Compound  System  Method  Remark  Isotropic ¹⁷⁷Hf hyperfine coupling a [MHz]  Axial ¹⁷⁷Hf hyperfine coupling b (A∥ = a + 2b) [MHz]
m-HfO2  F_O, charge 0, spin 1/2, on the O site with 3 Hf at a mean 2.08 Å, about C1 symmetry, nucleus: Hf with 7 O at 2.06 to 2.28 Å, 3.27 Å from the atom with the most spin  DFT-HSE06  hardly checked against measurements for such a metal; the orbital term is left out, and may be large; the isotropic part lacks core polarization  -6.55  2.33